DFT results

PBEsol gives cubic perovskite CsPbBr$_{3}$ (+2.4% uniaxial strain along [110], other dimensions held) a m$_{e}$* of 0.21 m_e.
r2SCAN predicts that InAlPAs (space group Pm) (+3% uniaxial strain along [010]) has a m$_{e}$* of 0.13 m_e.
PBE gives LaYAl$_{2}$O$_{6}$ (space group No. 123) (at 7.5 GPa) a m$_{e}$* of 0.51 m_e.
PBEsol predicts that Zr$_{3}$Si$_{3}$N$_{8}$ (space group No. 146) has a m$_{e}$* of 1.08 m_e.
PBE gives AlInGa2O6 (space group R3) a m$_{e}$* of 0.24 m_e.
RPBE gives SnGe$_{3}$O$_{8}$ (space group No. 12) (+1% uniaxial strain along [001]) a m$_{e}$* of 0.24 m_e.
LDA predicts that zinc-blende ZnS (+2.4% biaxial strain in the (001) plane) has a m$_{e}$* of 0.16 m_e. Experimentally, unstrained ZnS (zincblende, F-43m) has an electron mass of 0.34 m_e (average mass at zone centre).
PBEsol predicts that In$_{5}$GaAs$_{2}$P$_{4}$ (space group No. 1) (-1% uniaxial strain along [010]) has a m$_{e}$* of 0.04 m_e.